DFT results

Measurements on SiO2 (cristobalite) find a formation enthalpy of -909.5 kJ/mol (298 K). At the DFT-r2SCAN level, orthorhombic SiO$_{2}$ (silica) (C222$_{1}$) shows a ΔH$_{f}$ of -3.01 eV/atom.
At the DFT-r2SCAN level, Ti2AlC (R-3m) shows a ΔH$_{f}$ of -0.74 eV/atom.
According to DFT-r2SCAN, orthorhombic B1 Cu1 Ir1 (Fdd2) has a ΔH$_{f}$ of -0.21 eV/atom.
According to r²SCAN+rVV10, La2NI2Cl (C2/m) has a ΔH$_{f}$ of -2.07 eV/atom.
At the DFT-r2SCAN level, a random solid solution of Ga$_{0.733}$Mo$_{0.267}$As (F$\bar{4}$3m) shows a ΔH$_{f}$ of -0.13 eV/atom.
According to DFT-r2SCAN, hexagonal N2 Sc1 Ta1 (P6$_{3}$/mmc) has a ΔH$_{f}$ of -1.87 eV/atom.
In the lab, C3 Mn7 (Pnma) shows a formation enthalpy of -112.2 kJ/mol (298 K). According to DFT-r2SCAN, orthorhombic C3 Mn7 (Pnma) has a ΔH$_{f}$ of 0.01 eV/atom.
At the DFT-r2SCAN level, a random alloy of Ta0.5Ni0.5B (Cmcm) shows a ΔH$_{f}$ of -0.39 eV/atom.
At the DFT-r2SCAN level, a random solid solution of CaSn$_{0.25}$Zr$_{0.75}$O$_{3}$ (Pnma) shows a ΔH$_{f}$ of -3.32 eV/atom.
According to r²SCAN+U, a random solid solution of Ba$_{5}$V$_{2.5}$Cr$_{2.5}$O$_{14}$ (P$\bar{3}$m1) (remark: The cell didn't keep the structure that is given, since the atoms of one kind of site moved 0.15 Å together, so its values are those of a distorted form) has a ΔH$_{f}$ of -2.81 eV/atom.
At the r²SCAN+rVV10 level, a random alloy of Ge0.756Cd0.244Te (R3m) shows a ΔH$_{f}$ of -0.12 eV/atom.
According to r²SCAN+rVV10, a random solid solution of Mg$_{0.886}$Zn$_{0.114}$Te (P6$_{3}$mc) has a ΔH$_{f}$ of -0.97 eV/atom.